Simulation summary

We ran r²SCAN with HSE06 band edges on the V_F defect in orthorhombic YF₃ (Wyckoff position 8d at (0.17, 0.56, 0.88)) (remark: further charges may be stable) and found that its no-phonon line energy for hole trapping by the defect in charge state 0 is 7.29 eV, its dFC (hole capture, initial charge state 0) is 1.80 eV, its mean phonon energy of the q → q + 1 hole-capture transition with q = 0 is 42 meV, its lower bound on the HR factor for hole capture at charge 0 is 42.5, its classical barrier for nonradiative hole capture in charge state 0 is 4.19 eV and its luminescence band maximum for radiative capture of a hole by the defect with charge 0 is 5.49 eV.
When the zirconium–vacancy pair moving on the ruthenium sublattice in Ru is calculated with r²SCAN, the 3D migration barrier is 2.58 eV, the highest saddle-point energy for solute jumps is 0.43 eV, the Arrhenius activation energy for diffusion is 4.98 eV, the vacancy formation energy is 2.89 eV and the vacancy–solute binding energy (positive values indicate attraction) is 0.49 eV.